DFT results

formula & space group & theory & remark & result \\
\hline
Zr$_6$CoAl$_2$ & P$\bar{6}$2m, #189 & DFT-r2SCAN & - & magnetisation 0.078 T; spin polarisation at Fermi level -12 % \\
Ti$_5$Zn$_2$ & C2/m, #12 & DFT-r2SCAN & - & plasma frequency 1.99 eV; rms Fermi velocity 1.75 ×10⁵ m/s; resistivity times mean free path 23.3 ×10⁻¹⁶ Ω m²; lowest plasma frequency 1.67 eV; highest plasma frequency 2.31 eV; resistivity times mean free path along best axis 18.1 ×10⁻¹⁶ Ω m² \\
UCd2Rb2Se4 & C2/m & r2SCAN+rVV10 & - & states at Fermi level with spin-orbit coupling 0.04 per eV per atom \\
Nd$_4$Si$_3$S$_{12}$ & R3c, #161 & DFT-HSE06 & 4f levels left out & calculated band gap 3.00 eV \\
TaVF6 & R-3m & r2SCAN+U & - & quadrupole coupling size (V) 0.086 MHz; highest NQR line (V) 0.018 MHz; field gradient Vzz (F) 9.18 ×10²¹ V/m²; field gradient's asymmetry (F) 0.25 \\
KPbGaF$_6$ & P312, #149 & DFT-r2SCAN & - & field gradient Vzz (K) 0.07 ×10²¹ V/m²; field gradient's asymmetry (K) 0.00; quadrupole coupling size (K) 0.102 MHz; highest NQR line (K) 0.051 MHz; field gradient Vzz (Pb) 18.8 ×10²¹ V/m²; field gradient's asymmetry (Pb) 0.00 \\
Sr$_2$YAsO$_6$ & Fm$\bar{3}$m, #225 & r2SCAN shifted to the HSE06 gap & - & refractive index at long wavelengths 1.89; electronic permittivity 3.57; refractive index at 589 nm 1.91; Abbe number 51; onset of direct absorption at 1 per μm 6.74 eV; calculated onset above band gap 0.91 eV \\
YbNiGa$_2$ & Cmcm, #63 & DFT-r2SCAN & - & bulk modulus 81 GPa \\